r²SCAN+U run on Mn3Co2O8(100) surface (Pmn21, #31), outermost layer Mn (out of MnO), subsurface O (out of MnO) and O finished: moment within spheres of topmost atoms (Mn) = 3.17 μB
r²SCAN+U run on 2H-CuFeO2 (P63/mmc), (11-20) surface, ending in CuFeO2 over CuFeO2 finished: moment within spheres of topmost atoms (Fe) = 3.68 μB
r2SCAN run on CaCu5-type LaNi5 (P6/mmm), (10-11) surface, ending in half a plane of Ni over Ni and LaNi2 finished: moment within spheres of topmost atoms (Ni) = 0.69 μB
r2SCAN run on AuCuF5(011) surface (P-1, #2), outermost layer F, subsurface F and CuAuF finished: moment within spheres of topmost atoms (Cu) = 0.73 μB
r²SCAN+U run on InCrO4 (Cmcm), (001) surface, ending in half a plane of In over O finished: moment within spheres of topmost atoms (Cr) = 0.00 μB
r2SCAN run on NiCo3Y2(01-12) surface (R-3m, #166), outermost layer half a layer of CoNi, subsurface Y finished: moment within spheres of topmost atoms (Co) = 1.85 μB
r2SCAN run on CePdTl (P-62m), (10-10) surface, ending in half a plane of CePdTl over Tl finished: moment within spheres of topmost atoms (Ce) = 1.08 μB
r²SCAN+U+rVV10 run on CdCl2-type nickel iodide(10-11) surface, outermost layer I, subsurface Ni finished: moment within spheres of topmost atoms (Ni) = 1.54 μB
r2SCAN run on hexagonal plutonium trihydride(10-10) surface (P63/mmc, #194), outermost layer half a layer of H, subsurface PuH2 finished: moment within spheres of topmost atoms (Pu) = 4.12 μB
r²SCAN+U run on CrGaCu2O4(01-11) surface (P-3m1, #164), outermost layer half a layer of O, subsurface half a layer of CuO, half a layer of Ga, half a layer of CuO, half a layer of O and Cr finished: moment within spheres of topmost atoms (Cr) = 2.24 μB
r²SCAN+U run on Ti2Si2O7(110) surface (C2/m, #12), outermost layer 2 O, subsurface Ti finished: moment within spheres of topmost atoms (Ti) = 0.69 μB
r2SCAN run on Mn3B(010) surface (Cmcm, #63), outermost layer Mn, subsurface 2 Mn finished: moment within spheres of topmost atoms (Mn) = 3.52 μB
r2SCAN run on Fe3N (C2221), (110) surface, ending in Fe over FeN finished: moment within spheres of topmost atoms (Fe) = 2.73 μB
r2SCAN run on Ni2RhS4 (Imma), (011) surface, ending in half a plane of Ni2Rh over 4 S finished: moment within spheres of topmost atoms (Ni) = 0.09 μB
r2SCAN run on Sr2LuIrO6 (P21/c), (010) surface, ending in O over O finished: moment within spheres of topmost atoms (Ir) = 0.89 μB
r²SCAN+U run on NiV2O6·4H2O(100) surface (C2/c, #15), outermost layer O, subsurface VH finished: moment within spheres of topmost atoms (Ni) = 1.70 μB